Computed values

SrCa5As3At3 (Cm), at 6 GPa | TASK | computed minimum vertical band gap 2.618 eV
Na3In3SeS5 (P31m) | DFT (PBEsol) | polycrystalline P-wave velocity 4.425 km s⁻¹ | speed of sound (shear waves, polycrystal) 2.466 km s⁻¹ | Debye temperature derived from elastic moduli 294.5 K